Within PBEsol on HSE06 geometries, a Zr–C defect pair (Zr_Hf–C_O) in m-hafnia (charge -1, spin 1/2, on the O site with 4 Hf at a mean 2.20 Å, about C1 symmetry) (remark: this charge is never the stable one) is found to have a combined contribution of all carbon atoms to the net spin magnetisation of 0.64 electrons, a combined contribution of all hafnium atoms to the net spin magnetisation of 0.10 electrons, a combined contribution of all oxygen atoms to the net spin magnetisation of 0.23 electrons and a combined contribution of all zirconium atoms to the net spin magnetisation of 0.03 electrons.
An O–C defect pair (O_i–C_i) in 4H-silicon carbide (4H polytype, charge -2, C1 symmetry, local vibrational mode: the highest of 4 found about its light atoms) was studied in PBEsol at r2SCAN's lattice, where its harmonic frequency ω equals 1317 1/cm.
Within r2SCAN+rVV10, an Al atom (in C2H6Al; bonded to 2 C, and to 2 Si of the surface) of reacted AlMe3 (split into C2H6Al (on Si) and CH3 (on Si)) on clean Si(111) 2×2, adatom/rest-atom reconstructed (coverage 0.65 per nm²) (remark: the real surface's full reconstruction is left out; other products may be lower) is found to have a bond distance R(Al–C) of 1.97 Å, a shortest Al–Si bond length to the surface of 2.60 Å, a d_max(Al–Si_surf) of 2.70 Å and a z coordinate relative to the highest non-hydrogen atom of the slab without adsorbate of 1.0 Å.
Within PBEsol ΔSCF on r2SCAN+rVV10 geometries, a surface Rh atom (bonded to 9 Rh, and to W of the adsorbate; 0.1 Å below the adsorbate-free surface's top heavy atom) beside intact adsorbed WCl5 on pristine Rh(111) (coverage 1.01 per nm²) (remark: its lab check passed, but had no case like this; includes a rearrangement of the slab; may be in another magnetic state; at best metastable, as a reacted form is lower) is found to have an EB(Rh 3d5/2) (EF = 0, calibrated to one experimental line) of 307.07 eV and a Rh 3d5/2 binding energy shift relative to the substrate peak of -0.15 eV.
Within binary-encounter-Bethe (BEB) theory on Hartree-Fock orbitals with an ωB97M-V threshold, gaseous ZrFCl (name: chlorofluorozirconium) (remark: not checked against measurements; its ionization threshold is unsure) is found to have a 10 eV total electron ionisation (EI) cross-section of 0.750 Å², a 12 eV total electron ionisation (EI) cross-section of 1.28 Å² and a 15 eV total electron ionisation (EI) cross-section of 2.43 Å².
An H atom (of a hydroxyl; nearest O at 0.980 and 1.97 Å; its O has Ga at 1.88 Å (which has 4 O), Zn at 2.02 Å (4 O)) at interstitial H (charge +1; as a hydroxyl; nearest metals Ga at 2.4 Å, Zn at 2.4 Å, Ga at 2.6 Å, Ga at 3.1 Å and Ga at 3.3 Å) in amorphous Ga-Zn oxide (Ga:Zn = 2:1) was studied in HSE06 on r2SCAN geometries (remark: such values missed their lab check, which had only other elements; a learned potential made the glass), where its ²H quadrupole coupling constant C_Q equals 0.251 MHz and its electric field gradient asymmetry parameter equals 0.04.
The etch step (*Ge)3GeH + Br2(g) → (*Ge)3GeBr + HBr(g) (Br2 replacing H) on Ge(111), with one H on each top Ge atom (1.25 nm² cell) was studied in r2SCAN+rVV10, where its change in supercell dipole along the outward surface normal, from the pre-reaction surface to the post-reaction surface free of gaseous products equals -0.21 e Å.
Within DFT (r2SCAN), a Ga atom (bonded to 4 O; 3.86 Å from the defect) at an O vacancy with one H 3.0 Å away (charge -1; as H on metal; the missing O was bonded to 3 Ga; the metals nearest to the vacant site are Ga at 1.5 Å, Ga at 1.8 Å, Ga at 2.3 Å, Ga at 3.2 Å and Ga at 3.5 Å) in Ga2O3 with an amorphous structure (remark: not checked against measurements; a learned potential made the glass; metals trap two of the electrons; without the cell's charged background, about 0.2 eV higher per unit of positive charge; with the core hole its sign may differ) is found to have a ΔEB(Ga 1s, initial state) with respect to the pristine-film Ga average of -0.22 eV and a Ga 1s binding energy shift without final-state effects, relative to the same atom in the absence of the defect of 0.01 eV.
A Zn atom (with a share of the trapped electrons; neighbours O at 1.99, 2.01 and 2.08 Å; nearest metal In at 2.69 Å; 1.78 Å from the defect) at an O vacancy holding one H (charge -1; as H on metal; the missing O was bonded to 1 In and 2 Zn; nearest metals Zn at 1.8 Å, In at 1.9 Å, Zn at 1.9 Å, In at 3.1 Å and Ga at 3.5 Å) in amorphous indium gallium zinc oxide with an atomic ratio of In:Ga:Zn = 3:1:2 was studied in LAK ΔSCF on r2SCAN geometries (remark: not checked against measurements; a learned potential made the glass; it may ionize in a larger cell; metals trap two of the electrons, and in HSE06 such forms are almost never as stable as charge +1; without the cell's charged background, about 0.2 eV higher per unit of positive charge), where its ΔBE(Zn 2p) relative to the Zn mean in the defect-free film equals 0.15 eV.
the aqueous cleavage of the Si-H bond of SiH2(CH3)-H (a cluster model of hydrogen-rich SiC or SiCO) by OH⁻ (3 further explicit waters, etchant at 1 mol/L, associative path) was studied in LC-ωPBE-D3(BJ)/SMD//B3LYP-D4 (remark: this method missed its lab check), where its overall free-energy barrier ΔG‡ (25 °C, largest climb from the reactants or any earlier minimum) equals 71.6 kJ/mol and its log10 of the pseudo-first-order Eyring rate constant per bond in s⁻¹ at 25 °C and 1 mol/L etchant equals 0.2.
Within DFT (r2SCAN), NiAl in Pm-3m (under a constant hydrostatic tension of 2 GPa, in tension along [100], other stresses relaxed, stress and strain counted from the hydrostatic state) (remark: past the first instability in r2SCAN) is found to have an effective elastic modulus of the slowest sound wave at tensile strain ε = 40% of -4.8 GPa, an effective elastic modulus of the slowest sound wave at tensile strain ε = 42.5% of -9.5 GPa, an effective elastic modulus of the slowest sound wave at tensile strain ε = 47.5% of -21.2 GPa and an effective elastic modulus of the slowest sound wave at tensile strain ε = 52.5% of -34.9 GPa.
Within r2SCAN+rVV10//rev-vdW-DF2, the MoH2* + H* -> MoH* + H2* step on the Si-terminated Mo5Si3(110) slab (remark: this method puts whole depositions too far uphill) is found to have a ΔEr (each adsorbed species calculated separately) of 1.07 eV.
Within hybrid DFT (HSE06), interstitial H near the interface of amorphous Al2O3 on ZnO(11-20) (4.2 Å into the amorphous Al2O3 from interface 2, bonded to 1 O at charge +1, bonded to 1 Al at charge -1) (remark: one site in one model) is found to have a M_tot (spin) for charge state +1 of 0.00 μB, a shortest bond length of the H atom, to O, charge state +1 of 0.975 Å and an intrinsic atomic orbital (IAO) partial charge of H in charge state +1 of 0.40 e.
Rh diffusion by exchange with a vacancy in ditantalum nitride (Ta2N) in P-31m (on Ta's site, paired with a vacancy of Ta) was studied in DFT (r2SCAN) (remark: this method missed its lab check), where its diffusion activation energy at constant vacancy concentration equals 2.83 eV.
Within rev-vdW-DF2, SiH3Cl adsorbed on Si-terminated C54-TiSi2(111) precovered with 4.4 CH3CH(CH3)O per nm² (1.36 nm² cell) (remark: this method missed its lab check on clean surfaces; the surface itself rearranges; the layer rearranges into a lower form than its reference; an adsorbed state may be short-lived; the search may have missed a lower arrangement of the layer) is found to have an Ead (negative = bound) of -0.22 eV.
The reaction O-InEt2* + H2O → O-InEt(OH)* + C2H6 (co-reactant's ligand exchange; following O-H* + InEt3 → O-InEt2* + C2H6; the grafted In is bonded to one O and one OH of the surface) on low-cristobalite SiO2(101) carrying 4.9 single (Q³) SiOH groups per 100 Å² (1.63 nm² cell) was studied in r2SCAN+rVV10 (remark: not checked against measurements), where its E(separated products) − E(separated reactants) equals -0.40 eV, its E(separated products) − E(separated reactants) at the best site found equals -0.95 eV, its energy of reaction with all products still adsorbed, relative to the isolated reactants equals -0.73 eV and its E_des of the gas-phase product equals 0.33 eV.